DFT results

According to DFT-r2SCAN, SnP in P-3m1 has a mean density of states in a window of roughly ±0.4 eV centred on E_F of 0.172 states/eV per atom.